Computed values

compound & symmetry & functional & remark & mixing enthalpy with respect to Cm Cd4S3Se and Cm Cd4Te3Se [meV per atom] \\
\hline
monoclinic Cd4Te2SSe & Cm, No. 8 & LAK & doubtful: it includes the strain energy of another functional's geometry & 22.69 \\